DFT results

compound; symmetry; system; theory; volume per atom [Å^3/atom]
PbAlAg₂La; I4mm; 3 + 3 superlattice; r²SCAN; 23.9
FeWTa₂; P4/mmm; -; MACE-MPA-0 (machine-learned potential); 15.8